Simulation summary

- NiCp adsorbed on Al-terminated Ni2Al3(10-11): rev-vdW-DF2 shortest Ni–Al bond length between adsorbate and surface 2.38 Å, longest Ni-C bond length in the adsorbate 2.13 Å, C–C bond length in the adsorbate 1.43 Å